Computed values

| crystal | symmetry | functional | remark | result |
|---|---|---|---|---|
| Ta2WC3 (tantalum tungsten carbide) | P6_3mc | DFT (PBEsol) | - | ρ_calc 15.00 g cm⁻³; decomposition energy ΔEd (compound minus competing phases) 52 meV/atom; DOS(EF) 0.14 per eV per atom |
| γ-iron orthosilicate | - | r2SCAN+U | the magnetic order is undecided | magnetic moment 0.00 Bohr magnetons per atom |
| CdCu2GeSeS3 | Cm | HSE06 hybrid DFT | - | HSE06 hole complexity factor 1.5; smallest principal hole effective mass (HSE06) 0.65 m0; HSE06-calculated hole mass mh along the highest-mass direction 1.35 m0; smallest HSE06-calculated vertical energy distance from the hole band to the next band near the VB edge 0.03 eV; assured HSE06 complexity factor for holes 1.5; assured hole density-of-states effective mass (HSE06) 1.06 m0 |
| Al18Mg5Na2O32F2 | R-3m | r2SCAN meta-GGA | - | ρ_calc 3.22 g cm⁻³; decomposition energy ΔEd (compound minus competing phases) 29 meV/atom; cohesion energy 6.07 eV per atom |
| Pd2PtB (palladium platinum boride) | C2/c | r2SCAN meta-GGA | - | modulus of rigidity (G) 49 GPa; Young's modulus E 136 GPa |
| Ti2CrCo3Sb3 (titanium chromium cobalt antimonide) | Imm2 | DFT (PBEsol) | - | magnetic moment 0.22 Bohr magnetons per atom |
| TaMoO4 (tantalum molybdenum oxide) | I4_1md | HSE06 hybrid DFT | - | maximum local magnetic moment 1.61 Bohr magnetons; Js 0.00 T; ferromagnetic stabilization energy relative to the lowest competing magnetic order -36 meV per magnetic atom |
| TlYSe2 | P63/mmc | HSE06+D3 | - | V/N 27.5 Å³ per atom |
| Ra-Ir-Ga compound RaIrGa4 | Pmma | DFT (PBEsol) | - | modulus of rigidity (G) 31 GPa; Young's modulus E 79 GPa |
| BYF | C2/m | HSE06 hybrid DFT | - | calculated minimum direct energy gap 9.58 eV |
| yttrium oxytelluride | Amm2 | r2SCAN meta-GGA | - | optical dielectric constant calculated with r2SCAN 5.61 |
| Mn23Ba11KBP24 | Cm | HSEsol | - | V/N 21.1 Å³ per atom |